First-principles data

According to r2SCAN+rVV10, isolated Re atom on defective free-standing ML 1T-HfSe<sub>2</sub> (one V_Se, upper Se sublayer) (as adsorbed, bottom-side approach) (remark: the spin state depends on the k-mesh) has a Hirshfeld moment on Re of 1.02 μ_B and a net spin magnetization of 3 μ_B.